At the PBE level, a 2D sheet of 6R-TaSe$_2$ (3 layers) shows a density of states within about 0.2 eV of the Fermi level of 0.600 states/eV per atom. According to PBE, the (11-20) surface of Hf4C3N (R-3m) (8.2 Å film) has a density of states within about 0.2 eV of the Fermi level of 0.285 states/eV per atom. At the PBEsol level, the (110) surface of LiBi (P4/mmm) (11.8 Å film) (remark: doubtful) shows a density of states within about 0.2 eV of the Fermi level of 0.348 states/eV per atom. According to PBEsol, the (010) facet of PtPdSi$_2$ (Pmc2$_1$, No. 26) (18.0 Å film) has a density of states within about 0.2 eV of the Fermi level of 0.434 states/eV per atom. At the PBEsol level, the (110) facet of fluorite-type PtAl$_2$ (12.5 Å film) shows a density of states within about 0.2 eV of the Fermi level of 0.424 states/eV per atom. According to r2SCAN, MoFe$_2$B$_4$ (Immm, No. 71) has a density of states within about 0.2 eV of the Fermi level of 0.398 states/eV per atom, a spin polarisation near the Fermi level of -45.55 % and a largest spin moment on one atom of 1.144 μB. At the PBEsol level, the (11$\bar{2}$0) facet of LaY (R3m, No. 160) (7.4 Å film) shows a density of states within about 0.2 eV of the Fermi level of 1.602 states/eV per atom. At the rev-vdW-DF2 level, the (110) facet of TiWRh$_2$ (P4/mmm, No. 123) (9.8 Å film) shows a density of states within about 0.2 eV of the Fermi level of 1.095 states/eV per atom. According to PBEsol, the (100) surface of epsilon-Cu3Sn (Pmmn) (4.3 Å film) (remark: doubtful) has a density of states within about 0.2 eV of the Fermi level of 0.447 states/eV per atom. According to r2SCAN, the (100) surface of Cu4Al3 (C2/m) (12.7 Å film) has a density of states within about 0.2 eV of the Fermi level of 0.271 states/eV per atom. According to LDA, a (10-10) film of MoP (about 8 Å thick, with C for the outermost P) has a density of states within about 0.2 eV of the Fermi level of 0.632 states/eV per atom. According to r2SCAN+D3(BJ), the (111) facet of antifluorite Be$_2$B (7.9 Å film) has a density of states within about 0.2 eV of the Fermi level of 0.153 states/eV per atom. According to PBEsol, the (010) facet of TiSi (Cmmm, No. 65) (8.3 Å film) has a density of states within about 0.2 eV of the Fermi level of 0.851 states/eV per atom. At the r2SCAN level, the (110) facet of W$_2$Mo (Cmme, No. 67) (5.1 Å film) shows a density of states within about 0.2 eV of the Fermi level of 0.883 states/eV per atom. At the PW91+SOC level, A7 Sb (remark: doubtful) shows a density of states within about 0.2 eV of the Fermi level of 0.071 states/eV per atom. At the WC level, Ni$_2$B (I4/mcm, No. 140) shows a density of states within about 0.2 eV of the Fermi level of 0.624 states/eV per atom. At the LDA level, costibite (CoSbS) (remark: doubtful) shows a density of states within about 0.2 eV of the Fermi level of 0.192 states/eV per atom. At the PBE level, the (001) facet of Al (10.0 Å film) (remark: doubtful) shows a density of states within about 0.2 eV of the Fermi level of 0.443 states/eV per atom. According to PBEsol, Pt$_2$Si$_3$ (P6$_3$/mmc, No. 194) has a density of states within about 0.2 eV of the Fermi level of 0.309 states/eV per atom. At the rev-vdW-DF2 level, a 2D sheet of TiSnSe$_4$ (Pmn2$_1$, No. 31) (4 layers) shows a density of states within about 0.2 eV of the Fermi level of 0.327 states/eV per atom. At the LDA level, the (100) surface of CaFeCoP2 (I-4m2) (5.7 Å film) (remark: doubtful) shows a density of states within about 0.2 eV of the Fermi level of 0.794 states/eV per atom. At the PW91 level, the (10$\bar{1}$0) facet of ScCuSi (P$\bar{6}$2m, No. 189) (21.9 Å film) shows a density of states within about 0.2 eV of the Fermi level of 0.241 states/eV per atom. At the PBEsol level, the (0001) facet of W$_2$Mo$_5$ (R$\bar{3}$m, No. 166) (19.0 Å film) shows a density of states within about 0.2 eV of the Fermi level of 0.704 states/eV per atom. At the LDA level, Re$_2$AlB$_2$ (Cmmm, No. 65) shows a density of states within about 0.2 eV of the Fermi level of 0.308 states/eV per atom.